Computed values

Q: What does revPBE+D3(BJ) give for 4H-silicon carbide in P6_3mc (initialized in the P63mc phase) (remark: doubtful: it includes the strain energy of another functional's geometry)?
A: The energy relative to the R3m phase is -0.47 meV/atom.